1. SrAl₄O₇ (C2/c), Te_Al (site 1 of 2), 1 in 8: hybrid DFT (HSE06) calculated widest band gap in the vicinity of the Fermi level 1.866 eV, calculated electronic gap between occupied and empty levels 1.866 eV, total spin magnetic moment of the cell 1 μ_B; vs measured: SrAl4O7 (C2/c): optical gap 5.11 eV (powder, doped with 15% Dy3+, combustion synthesis, UV absorption)